DFT results

Crystal	Space group	System	Functional	Intermediate principal value of the double-force tensor [eV]	Maximum principal value of the elastic dipole P_ij [eV]
Ru	P63/mmc	Ti_Ru, supercell, N_sites = 96	r2SCAN meta-GGA	3.2	5.5